Simulation summary

crystal & symmetry & functional & calculated least direct gap [eV] & calculated band gap with spin-orbit coupling [eV] & calculated least direct gap with spin-orbit coupling [eV] \\
\hline
As2 Ba3 Sb4 Sr3 & P-62m & HSE06 & 1.28 & 0.36 & 1.23 \\